Computed values

[r2SCAN meta-GGA] Sc4Zn2In5 intermetallic (space group P2/m, monoclinic): distance between nearest zinc atoms = 2.52 Å, NN Zn–In separation = 2.80 Å, NN Sc–Zn separation = 2.84 Å, distance between nearest indium atoms = 3.01 Å
[r2SCAN meta-GGA] MnCo (space group Cm): distance between nearest cobalt atoms = 2.43 Å, NN Mn–Co separation = 2.48 Å
[r2SCAN+rVV10] Y2InAs (yttrium indium arsenide) (space group R-3m, rhombohedral): NN Y–As separation = 2.84 Å, NN Y–In separation = 3.23 Å
[r2SCAN meta-GGA] Ti2IrGa3 intermetallic (space group P63/mmc, hexagonal): NN Ir–Ga separation = 2.49 Å, distance between nearest gallium atoms = 2.56 Å, distance between nearest titanium atoms = 2.71 Å